HfZrTiTeS5 (P1); HSEsol+SOC (remark: doubtful: it includes the strain energy of another functional's geometry); E_mix (ref. HfZrTiS₆ and HfZrTiTe₆, both P312) 8.136 meV/atom
HfZrTiTe3S3 (P1); HSE06+D3(BJ); E_mix (ref. HfZrTiS₆ and HfZrTiTe₆, both P312) 25.98 meV/atom